ωB97M-V//ωB97X-D3(BJ) gives gaseous Hf(NHtBu)(OMe)3 (name: (tert-butylamido)trimethoxohafnium) (remark: the ion is at best metastable) a hafnium 6s content of the orbital containing the added electron in the relaxed negative ion of 28 %, a hafnium 5d content of the orbital containing the added electron in the relaxed negative ion of 26 %, an added-electron orbital character not attributable to occupied free-atom shells (geometry-optimized anion) of 32 % and an RMS radius of the excess-electron orbital in the relaxed anion of 2.9 Å.